Computed values

A recoiling Se atom in WSe2 (2H polytype, bonded to 3 W, 150-atom cell at 0 K, at r2SCAN+rVV10's lattice, kicked about 3° off [10-10], 65° from pointing at a bonded neighbour, on a line that passes 1.5 Å from the W atom 3.9 Å ahead) was studied in r2SCAN molecular dynamics (remark: not checked against measurements; from the kinematics of one head-on collision with a free atom), where its minimum H ion energy to give the threshold recoil (for any lasting damage) equals 986 eV, its minimum He ion energy to give the threshold recoil (for any lasting damage) equals 267 eV, its minimum B ion energy to give the threshold recoil (for any lasting damage) equals 116 eV, its minimum F ion energy to give the threshold recoil (for any lasting damage) equals 78.5 eV, its minimum Ar ion energy to give the threshold recoil (for any lasting damage) equals 55.0 eV and its minimum As ion energy to give the threshold recoil (for any lasting damage) equals 49.1 eV.

The B primary knock-on atom (PKA) in BN (hexagonal BN structure, atom with 3 N neighbours, 192 atoms at 0 K, lattice from r2SCAN+rVV10, recoil direction [-0.46 -0.54 1 -0.4] (46° from a bond), passing 1.0 Å from the N atom 1.0 Å along the path) was studied in r2SCAN molecular dynamics (remark: not checked against measurements; from the kinematics of one head-on collision with a free atom), where its minimum H ion energy to give the threshold recoil (for any lasting damage) equals 75.9 eV, its minimum He ion energy to give the threshold recoil (for any lasting damage) equals 30.0 eV, its minimum B ion energy to give the threshold recoil (for any lasting damage) equals 23.7 eV, its minimum F ion energy to give the threshold recoil (for any lasting damage) equals 25.6 eV, its minimum Ar ion energy to give the threshold recoil (for any lasting damage) equals 35.3 eV and its minimum As ion energy to give the threshold recoil (for any lasting damage) equals 53.8 eV.